Ca2Sn (Pnma), temperature: 600 by derived from AMSET without the carriers' screening of phonons (r²SCAN's bands fitted to HSE06's, with spin-orbit coupling), and from the phonons' Boltzmann equation (r²SCAN) => peak figure of merit with electrons at 600 K for the calculated lattice 0.99